First-principles data

When an O atom (in C12H9Co2O6; bonded to C, and to Si of the surface; O-C 1.23 Å, O-surface Si 1.74 Å) of reacted dicobalt hexacarbonyl tert-butylacetylene (split into C12H9Co2O6 (on N and Si) and H (on N)) on clean (0001) surface of β-Si3N4 (coverage 0.67 per nm²) is calculated with HSE06 ΔSCF on r²SCAN+rVV10 geometries (remark: its lab check passed, but had no case like this; the surface is metastable, as it has a lower form; other products may be lower), the O 1s binding energy (referenced to the vacuum level of the adsorbate-free surface, calibrated to one measured line) is 539.02 eV.
When Ir(CH2CHCH2)3* dissociation into Ir(CH2CHCH2)2* and CH2CHCH2* on Ir(111) with 5.6 preadsorbed CO per nm² (1.61 nm² cell) is calculated with optB88-vdW//rev-vdW-DF2 (remark: the same calculation in rev-vdW-DF2 missed its lab check on clean surfaces' barriers; the barrier may be too high, as the path starts above the reactants' lowest state; no saddle was found on the path; it binds differently on the clean surface; the clean surface's value is doubtful), the adsorbate-induced change in the proposed pathway's maximum energy with respect to the clean surface (gas reference) is 0.38 eV.
When lithium diffusion by exchange with a vacancy in Ti2AlN (P63/mmc) (on Al's site, paired with a vacancy of Al) is calculated with optB86b-vdW on r²SCAN geometries (remark: not checked against measurements), the binding energy of the solute–vacancy pair (positive values mean binding) is -0.07 eV.
When SrZrO3 perovskite with 2 Er on Zr sites and 1 oxygen vacancy per 8 f.u. (lowest arrangement found, stress-free, space group Pm, pseudocubic axes a ≤ b ≤ c, single domain at 0 K and fixed strain) is calculated with DFT-PBEsol (remark: the same calculation in r2SCAN+rVV10 missed its lab check; the cell is polar, so this may be a frozen ferroelectric's response), the smallest eigenvalue of the static dielectric tensor is 28.0, the intermediate principal component of the diagonalized static dielectric tensor is 30.9 and the largest principal static dielectric constant is 40.1.
When a shorted FeCAP made of (001)-oriented Pca21 ZrO2 and (111)-oriented, titanium-terminated TiN electrodes (8 cation planes thick, rock-salt TiN strained to fit the film, abrupt single-domain model, polarization counted from cubic fluorite, with 1/2 N added for each outermost cation at its top interface) is calculated with LDA on r²SCAN+rVV10 geometries (remark: not checked against measurements; a band edge is near the Fermi level in r2SCAN+rVV10, so carriers may spill into the film; electrons in the film probably pin an interface's barrier; such voltages were far off in lab checks, mostly with the wrong sign), the built-in bias from the top-minus-bottom electron barrier difference at zero electric displacement is 0.11 V.
We ran HSE06 + transition-state theory with a kT/h prefactor on an O vacancy near the SiO2/Si(001) interface (model 3) (0.1 Å into the amorphous SiO2 from interface 1, total charge 0, reaction: Si-Si + H2O → Si-OH + H-Si) (remark: one path at one site in one model; not checked against measurements) and found that its common logarithm of the forward rate coefficient in s⁻¹, with zero-point correction, at 125 °C is -7.1, its common logarithm of the forward rate coefficient in s⁻¹, with zero-point correction, at 400 °C is 1.3, its log10 of the ZPE-corrected reverse rate constant in s⁻¹ at 125 °C is -17.0 and its log10 of the ZPE-corrected reverse rate constant in s⁻¹ at 400 °C is -4.6.
We ran DFT-PBEsol on the band of the rock of CH3 bonded to C (the 3rd highest in wavenumber of 4 such; 2 modes per cell) at the reacting site before the step ZnEt* → Zn* + Et* (earlier: ZnEt2 dissociates at its bond to Et) on clean Ru(0001) surface (1.0 nm² cell) (remark: not checked against measurements) and found that its I_IR per cell (E ⊥ surface) is 0.0 km/mol.
When an intermediate of the gas-phase ligand exchange Hf(CH3O)4 + SiH3N(CH3)2 → Hf(N(CH3)2)(CH3O)3 + SiH3OCH3 (singlet, with both the old and the new bonds) is calculated with r²SCAN-D4//ωB97X-D3(BJ) (remark: not checked against measurements), the enthalpy relative to the separated reactants at 298 K is -52.1 kJ mol⁻¹.